1. BaMoO6W (P312): SOGGA (remark: doubtful: the cell and its end members may not have kept one structure) enthalpy of mixing ΔH_mix from the P-31m end members BaW2O6 and BaMo2O6 -35.42 meV atom⁻¹